DFT results

ωB97M-V/SMD//B3LYP-D4 predicts that the first transition state in the aqueous cleavage of the Si-Ge bond of SiH2(GeH3)-GeH3 (a cluster model of SiGe) by HF with acetic acid (3 further explicit waters, etchant at 1 mol/L, its parts already together, associative path; at this point: Si-F forms and 2 H transfers) has a Si(central)–Ge(leaving) Wiberg index of 0.83, an IAO-derived charge of the silicon center of 0.52 e, an intrinsic atomic orbital (IAO) charge of the departing germanium of 0.07 e and a Wiberg bond order of the Si–F bond being formed of 0.22.